DFT results

compound  space group  system  method  result
SnGeS2Te2  Pm  at 6 GPa  PBE+D3(BJ)  longest S–neighbour distance in the first coordination sphere 2.563 Å; (V − V0)/V0 -13.46 %
cadmium zinc sulfide (CdZn₅S₆)  Cm  +0.8% biaxial strain in the (100) plane  PBE  longest S–neighbour distance in the first coordination sphere 2.549 Å; out-of-plane strain ε⊥ for the (100) orientation -0.655 %
zirconium trisulfide  P2₁/m  -2% biaxial strain in the (001) plane  r²SCAN+D3(BJ)  longest S–neighbour distance in the first coordination sphere 2.682 Å; out-of-plane strain ε⊥ for the (001) orientation 1.155 %
Sn₂SSe  Pmm2  -1% uniaxial strain along [010]  PBEsol  longest S–neighbour distance in the first coordination sphere 3.088 Å; ⟨ε⊥⟩ 0.079 %
Zn₇SSe₆  Imm2  +1.2% uniaxial strain along [100]  PBEsol  longest S–neighbour distance in the first coordination sphere 2.369 Å; ⟨ε⊥⟩ -0.359 %
tantalum tungsten sulfide (Ta₃WS₈)  Imm2  -2.4% biaxial strain in the (010) plane  PBE+D3(BJ)  longest S–neighbour distance in the first coordination sphere 2.445 Å; out-of-plane strain ε⊥ for the (010) orientation 0.624 %
zirconium platinum sulfide (ZrPtS₄)  P2/m  -2% biaxial strain in the (100) plane  PBE+D3(BJ)  longest S–neighbour distance in the first coordination sphere 2.538 Å; out-of-plane strain ε⊥ for the (100) orientation 1.642 %
cerium tin sulfide (Ce₂SnS₅)  Pbam  -0.5% biaxial strain in the (100) plane  LDA  longest S–neighbour distance in the first coordination sphere 2.748 Å; out-of-plane strain ε⊥ for the (100) orientation 0.415 %
Cd₅S₃SeTe  Imm2  at 6 GPa  PBE  longest S–neighbour distance in the first coordination sphere 2.509 Å; (V − V0)/V0 -9.546 %
marcasite iron disulphide  Pnnm  -0.8% uniaxial strain along [001]  PBE  longest S–neighbour distance in the first coordination sphere 2.263 Å; ⟨ε⊥⟩ 0.178 %
TiSn₃S₆Se₂  Cm  -1.2% biaxial strain in the (001) plane  PBEsol  longest S–neighbour distance in the first coordination sphere 2.605 Å; out-of-plane strain ε⊥ for the (001) orientation 0.601 %
manganese monosulfide  Cmc2₁  -  PBEsol  longest S–neighbour distance in the first coordination sphere 2.331 Å
W₂Mo₂SSe₇  Pm  +1.5% biaxial strain in the (001) plane  r²SCAN+D3(BJ)  longest S–neighbour distance in the first coordination sphere 2.428 Å; out-of-plane strain ε⊥ for the (001) orientation -0.618 %
BaPbN₂C₂S₂Cl₂  Pm  -0.8% uniaxial strain along [010]  PBEsol  longest S–neighbour distance in the first coordination sphere 1.627 Å; ⟨ε⊥⟩ 0.333 %
TaMo₃S₅Se₃  Pm  +0.75% uniaxial strain along [001]  PBE+D3(BJ)  longest S–neighbour distance in the first coordination sphere 2.438 Å; ⟨ε⊥⟩ -0.035 %
Li₅PS₄Cl₂  Amm2  +1% biaxial strain in the (001) plane  r²SCAN  longest S–neighbour distance in the first coordination sphere 2.053 Å; out-of-plane strain ε⊥ for the (001) orientation -0.712 %
Ge₂Sn₂S₃Se  Pm  at 4 GPa  PBEsol  longest S–neighbour distance in the first coordination sphere 2.929 Å; (V − V0)/V0 -6.820 %
SnPtS₂Se₂  Pm  at 2 GPa  PBE+D3(BJ)  longest S–neighbour distance in the first coordination sphere 2.601 Å; (V − V0)/V0 -4.687 %
bismuthinite (bismuth trisulfide)  -  -1.2% biaxial strain in the (001) plane  r²SCAN+D3(BJ)  longest S–neighbour distance in the first coordination sphere 3.028 Å; out-of-plane strain ε⊥ for the (001) orientation 0.847 %
WMoS₂Se₂  Pm  +1% biaxial strain in the (001) plane  PBE+D3(BJ)  longest S–neighbour distance in the first coordination sphere 2.415 Å; out-of-plane strain ε⊥ for the (001) orientation -0.358 %
Pb6S5Se  C2/m  +1.5% biaxial strain in the (100) plane  PBEsol  longest S–neighbour distance in the first coordination sphere 3.013 Å; out-of-plane strain ε⊥ for the (100) orientation -1.129 %
lead zirconium sulfide (PbZrS₃)  Pnma  -3.6% biaxial strain in the (010) plane  PBE  longest S–neighbour distance in the first coordination sphere 2.926 Å; out-of-plane strain ε⊥ for the (010) orientation 1.318 %
cadmium tin sulfide (CdSn₅S₆)  Pm  -1.5% biaxial strain in the (010) plane  r²SCAN+rVV10  longest S–neighbour distance in the first coordination sphere 3.167 Å; out-of-plane strain ε⊥ for the (010) orientation 0.864 %
cesium manganese sulfide (Cs₂MnS₂)  Ibam  -1% uniaxial strain along [001]  PBE  longest S–neighbour distance in the first coordination sphere 2.449 Å; ⟨ε⊥⟩ 0.312 %